{"compound": "monoclinic Ca4SrS5", "space_group": "C2/m", "system": "(100) slab, 5.8 Å film", "method": "HSE", "ionisation energy [eV]": 4.6}
{"compound": "trigonal HfRb2F6", "space_group": "P-3m1", "method": "r²SCAN0", "calculated width of the largest electronic gap close to E_F [eV]": 10.86, "calculated highest occupied to lowest unoccupied eigenvalue gap [eV]": 10.86}
{"compound": "EuMn2As2", "space_group": "P-3m1", "system": "neutral Eu vacancy, 30-atom cell, from the pure elements", "method": "GGA-PBEsol", "energy of formation [eV]": 3.7}
{"compound": "monoclinic Sb2OSSe", "space_group": "C2/m", "method": "rVV10", "B_0 [GPa]": 29}
{"compound": "trigonal Sn2CuAu", "space_group": "P-3m1", "method": "HSE", "average DOS within approximately ±0.4 eV of the Fermi level [states/eV per atom]": 0.276}
{"compound": "CsCaP", "space_group": "P4/nmm", "system": "neutral P interstitial, 48-atom cell", "method": "GGA-PBEsol", "total spin magnetic moment of the cell [Bohr magnetons]": 1, "largest local magnetic moment (spin contribution) [Bohr magnetons]": 0.168}
{"compound": "ZrPd2Cu", "space_group": "Pmmn", "system": "(100) surface, 9.1 Å film", "method": "HSE", "work function Φ [eV]": 4.3}
{"compound": "trigonal OsRuSrO6", "space_group": "P312", "method": "SevenNet-l3i5 (machine-learned potential)", "B_0 [GPa]": 85}
{"compound": "Ti2B", "space_group": "C2/m", "method": "GGA-PBEsol", "calculated VBM–CBM gap [eV]": 0.0}
{"compound": "CaAg2In", "space_group": "Fm-3m", "system": "(110) surface, 7.3 Å film", "method": "r²SCAN", "work function Φ [eV]": 3.5}
{"compound": "Mg3Zn3S4Se2", "space_group": "Cm", "system": "Sb substituting for Se (next to 2 Mg and 2 Zn), 1 in 6", "method": "r²SCAN+D3(BJ)", "remark": "doubtful", "calculated width of the largest electronic gap close to E_F [eV]": 1.018}
{"compound": "tetragonal CuAuTiHf", "space_group": "P4mm", "system": "(110) slab, 6.9 Å film", "method": "HSE", "average DOS within approximately ±0.2 eV of the Fermi level [states/eV per atom]": 0.453}
{"compound": "tetragonal Co2CaBP", "space_group": "I4mm", "system": "(100) slab, 3.6 Å film", "method": "HSE", "average DOS within approximately ±0.2 eV of the Fermi level [states/eV per atom]": 0.524}
{"compound": "NbMo2Pt", "space_group": "P42/mmc", "system": "neutral Mo vacancy, 32-atom cell", "method": "optPBE-vdW", "average DOS within approximately ±0.4 eV of the Fermi level [states/eV per atom]": 1.085}
{"compound": "MAX-phase InZr2N", "system": "tungsten-for-zirconium substitution (W_Zr), 1 in 16", "method": "r²SCAN", "average DOS within approximately ±0.4 eV of the Fermi level [states/eV per atom]": 0.404}
{"compound": "tetragonal ZnRhIrTa", "space_group": "I-4m2", "method": "r²SCAN+SOC", "average DOS within approximately ±0.4 eV of the Fermi level [states/eV per atom]": 0.290}
{"compound": "tetragonal GaPt6Ti", "space_group": "P4/mmm", "system": "gold-for-platinum substitution (Au_Pt) (next to 2 Ga, 8 Pt and 2 Ti), 1 in 24", "method": "HSE", "average DOS within approximately ±0.4 eV of the Fermi level [states/eV per atom]": 0.352}
{"compound": "tetragonal Nb2Ti3CN4", "space_group": "I4mm", "method": "GGA-PBEsol", "average DOS within approximately ±0.4 eV of the Fermi level [states/eV per atom]": 0.393}
{"compound": "monoclinic Al8RhRu3", "space_group": "C2/m", "method": "GGA-PBEsol", "volume per atom [Å³ per atom]": 14}
{"compound": "tetragonal IrMo", "space_group": "P4/mmm", "method": "HSE", "remark": "doubtful: it includes the strain energy of another functional's geometry", "E_f [eV per atom]": -0.3}
{"compound": "tetragonal InPt2Hf2Sb", "space_group": "I-42d", "method": "mBEEF", "hole effective mass m_h* harmonically averaged over directions [m₀]": 0.437}
{"compound": "Ru3CoAl4", "space_group": "P4/mmm", "system": "Pt substituting for Co, 1 in 4", "method": "GGA-PBEsol", "average DOS within approximately ±0.4 eV of the Fermi level [states/eV per atom]": 0.652}
{"compound": "hexagonal AlNb4C2P", "space_group": "P-6m2", "system": "(11-20) slab, 7.9 Å film", "method": "BEEF-vdW", "work function Φ [eV]": 4.0}
{"compound": "stishovite (SiO2)", "system": "vanadium-for-silicon substitution, 1 in 16", "method": "GGA-PBEsol", "total spin magnetic moment of the cell [Bohr magnetons]": 1, "largest local magnetic moment (spin contribution) [Bohr magnetons]": 0.830}
{"compound": "orthorhombic PdZrSi", "space_group": "Pnma", "system": "manganese-for-palladium substitution (Mn_Pd), 1 in 8", "method": "r²SCAN+rVV10", "total spin magnetic moment of the cell [Bohr magnetons]": 3.049, "largest local magnetic moment (spin contribution) [Bohr magnetons]": 3.363}
{"compound": "orthorhombic Pb4S3Te", "space_group": "Fmmm", "method": "HSE", "E_f [eV per atom]": -0.5}
{"compound": "TlTaF6", "space_group": "Fm-3m", "system": "(110) surface, 10.0 Å film", "method": "r²SCAN", "surface energy [J m⁻²]": 0.1}
{"compound": "monoclinic Pt3V2S3Se7", "space_group": "Cm", "method": "r²SCAN+D3(BJ)", "E_f [eV per atom]": -0.6}
{"compound": "monoclinic In2TeSe", "space_group": "Cm", "system": "2D sheet, 4 layers", "method": "r²SCAN+D3(BJ)", "calculated E_g (direct) [eV]": 1.476}
{"compound": "Sc5IrZn4", "space_group": "P4/mmm", "system": "Lu substituting for Sc (site 1 of 3), 1 in 20", "method": "GGA-PBEsol", "average DOS within approximately ±0.4 eV of the Fermi level [states/eV per atom]": 0.734}
{"compound": "monoclinic Pt3Co8", "space_group": "C2/m", "method": "r²SCAN", "net magnetic moment μ [μB/atom]": 1.5}
{"compound": "HfZrS2Te2", "system": "Sc substituting for Hf in a sheet, 1 in 6", "method": "PET-OMat-S (machine-learned potential)", "energy of substitution [eV]": -0.4}